Calculated properties

formula	symmetry	theory	superconducting T_c for a Coulomb pseudopotential of 0.10 [K]	superconducting T_c for a Coulomb pseudopotential of 0.16 [K]
B2 CaHg	-	r2SCAN meta-GGA	0.24	0.00
Mo2RhPt	Pmm2	r2SCAN meta-GGA	0.54	0.00
L12 HfAl3	Pm-3m	PBEsol + spin-orbit coupling	0.47	0.00
Ir2HfAl	I4/mmm	PBEsol + spin-orbit coupling	0.00	0.00
B2 NiGa	Pm-3m	r2SCAN meta-GGA	1.4	0.37
Hf2Zn	I4/mmm	PBEsol + spin-orbit coupling	1.0	0.24
damiaoite (PtIn2)	-	PBEsol + spin-orbit coupling	0.10	0.00
SrLaAgSi3	Fmmm	r2SCAN meta-GGA	3.5	1.4
SrMg2Pt	Cmcm	PBEsol + spin-orbit coupling	0.00	0.00
PtZn3	I4/mmm	PBEsol + spin-orbit coupling	0.19	0.00
Mg3Ni2Ga	Fd-3m	r2SCAN meta-GGA	0.00	0.00
Ti2MnRh2CuGa2	P-4m2	r2SCAN meta-GGA	0.00	0.00
ZrTe4	P4/mcc	r2SCAN meta-GGA	0.00	0.00
rhombohedral molybdenum diboride	-	r2SCAN meta-GGA	1.5	0.21
SrIrGe3	I4mm	r2SCAN meta-GGA	0.85	0.15
Ni2ZrSb	P6_3/mmc	PBEsol + spin-orbit coupling	1.0	0.20